Simulation summary

compound; space group; case; method; remark; midgap formation energy [eV]
Zr₃O₃N₂; Cmcm; V_{N}, under the most favorable growth conditions for the defect; r2SCAN with HSE06 band edges; -; 1.74
KC₃O₄N₃; C2/m; Hᵢ, assuming phase equilibrium with the bulk decomposition products; r2SCAN with HSE06 band edges; -; 0.65
Cu₂MgSiTeSe₃; Cm; N_{Se}, 2a site at x = 0.89, y = 0, z = 0.74, growth conditions giving the lowest defect formation energy; r2SCAN with HSE06 band edges; further charges may be stable; 2.30
strontium magnesium tungstate; I4/m; Al_{Mg}, under the most favorable growth conditions for the defect; r2SCAN with HSE06 band edges; further charges may be stable; -1.28
Mg₂NbN₃; C2/c; Pr_{Mg}, under the most favorable growth conditions for the defect; r2SCAN with HSE06 band edges; further charges may be stable; 1.30
BaGa₂Se₄; Cccm; Baᵢ, under the most favorable growth conditions for the defect; r2SCAN+rVV10 with HSE06 band edges; further charges may be stable; 0.55
Dy₂ZnS₄; Pnma; Dy_{Zn}, under the most favorable growth conditions for the defect; r2SCAN with HSE06 band edges; -; 0.62
TeSe₂; R3̄m; Sb_{Te}, under the most favorable growth conditions for the defect; r2SCAN+rVV10 with HSE06 band edges; further charges may be stable; 0.21